First-principles data

crystal, space group, case, theory, remark, result
CoMgSi₂, #63, (110) face, r²SCAN, "on (110), O next to Mg, H to Co", r2SCAN H₂O* dissociation barrier 0.57 eV; r2SCAN transition-state energy for H₂O dissociation -0.455 eV; r2SCAN dissociative adsorption energy of H₂O (adjacent fragments) -1.75 eV
ordered FeGa₀.₂Al₀.₈, #123, (001) face, r²SCAN, "on (001), next to Ga", r2SCAN H₂O* dissociation barrier 0.77 eV; kinetic barrier to dissociative adsorption of H₂O gas with the r2SCAN meta-GGA 0.48 eV; r2SCAN dissociative adsorption energy of H₂O (adjacent fragments) -0.25 eV; r2SCAN transition-state energy for H₂O dissociation 0.482 eV
MgSc₂O, #166, (10-14) face, r²SCAN, "on (10−14), nearest to Mg and Sc", r2SCAN H₂O* dissociation barrier 0.09 eV; r2SCAN transition-state energy for H₂O dissociation -0.73 eV; r2SCAN dissociative adsorption energy of H₂O (adjacent fragments) -3.15 eV
full-Heusler VRu₂Ge, -, (110) face, r²SCAN, "on (110), O next to V, H to Ru and V", r2SCAN H₂O* dissociation barrier 0.52 eV; r2SCAN transition-state energy for H₂O dissociation -0.294 eV
ordered LaTe₀.₇₅S₀.₂₅, #166, (01-18) face, r²SCAN, "on (01−18), O next to La, H to S", r2SCAN H₂O* dissociation barrier 0.76 eV; kinetic barrier to dissociative adsorption of H₂O gas with the r2SCAN meta-GGA 0.05 eV; r2SCAN transition-state energy for H₂O dissociation 0.054 eV
Zr₃SiN, #63, (130) face, r²SCAN, "on (130), next to Zr", r2SCAN H₂O* dissociation barrier 0.29 eV; r2SCAN dissociative adsorption energy of H₂O (adjacent fragments) -2.62 eV; r2SCAN transition-state energy for H₂O dissociation -0.617 eV
SrIn, Fdd2, (010) surface, r²SCAN, "on (010), O next to Sr, H to In and Sr", r2SCAN H₂O* dissociation barrier 0.20 eV; r2SCAN dissociative adsorption energy of H₂O (adjacent fragments) -2.01 eV; r2SCAN transition-state energy for H₂O dissociation -0.653 eV
Pt₇Ni₃, #12, (11-2) face, r²SCAN, "on (11−2), O next to Ni, H to Pt", r2SCAN H₂O* dissociation barrier 0.87 eV; kinetic barrier to dissociative adsorption of H₂O gas with the r2SCAN meta-GGA 0.20 eV; r2SCAN transition-state energy for H₂O dissociation 0.196 eV
CrB-type manganese monoboride, -, (111) face, r²SCAN, "on (111), O next to Mn, H to B and Mn", r2SCAN H₂O* dissociation barrier 0.94 eV; kinetic barrier to dissociative adsorption of H₂O gas with the r2SCAN meta-GGA 0.30 eV; r2SCAN dissociative adsorption energy of H₂O (adjacent fragments) -0.24 eV; r2SCAN transition-state energy for H₂O dissociation 0.3 eV
NiAs-type CuSn, P63/mmc, (11-22) surface, r²SCAN, "on (11−22), nearest to Cu and Sn", r2SCAN H₂O* dissociation barrier 1.22 eV; kinetic barrier to dissociative adsorption of H₂O gas with the r2SCAN meta-GGA 0.87 eV; r2SCAN dissociative adsorption energy of H₂O (adjacent fragments) 0.27 eV; r2SCAN transition-state energy for H₂O dissociation 0.871 eV
GaNi₅Fe₂, #69, (110) face, r²SCAN, "on (110), O next to Fe, H to Fe and Ni", r2SCAN H₂O* dissociation barrier 0.82 eV; kinetic barrier to dissociative adsorption of H₂O gas with the r2SCAN meta-GGA 0.26 eV; r2SCAN transition-state energy for H₂O dissociation 0.26 eV
CoFe₈, #139, (110) face, r²SCAN, "on the Fe side of (110), next to Fe", r2SCAN H₂O* dissociation barrier 0.42 eV; r2SCAN dissociative adsorption energy of H₂O (adjacent fragments) -2.11 eV; r2SCAN transition-state energy for H₂O dissociation -0.089 eV